MgNi2Pb [Fm-3m, no. 225] by DFT-r2SCAN → total magnetic moment per atom 0.00 μB per atom
TlMn3AuTe4 [Ima2, no. 46] by r²SCAN+rVV10 → total magnetic moment per atom 0.00 μB per atom
raspite (PbWO4) [P21/c] by DFT-r2SCAN → total magnetic moment per atom 0.00 μB per atom
caesium bromate [R3m, no. 160] by DFT-r2SCAN → total magnetic moment per atom 0.00 μB per atom